{"formula": "MgHgZn2S4", "sg": "P3m1", "xc": "DFT-HSE06", "calculated smallest direct gap [eV]": 2.029}
{"formula": "SrZnC₂O₆", "sg": "R-3", "case": "+0.75% (10-10) biaxial strain", "xc": "DFT-HSE06", "calculated smallest direct gap [eV]": 6.721, "energy relative to the unstrained cell [meV/atom]": 0.512, "mean in-plane stress, positive in tension [GPa]": 0.931}
{"formula": "Mg₂CdZnO₄", "sg": "R3m", "xc": "DFT-HSE06", "calculated smallest direct gap [eV]": 3.102}
{"formula": "HfPt₂S₄Se₂", "sg": "P-3m1", "case": "at the lattice parameters of HfSn₂S₄Se₂", "xc": "DFT-HSE06", "calculated smallest direct gap [eV]": 1.796}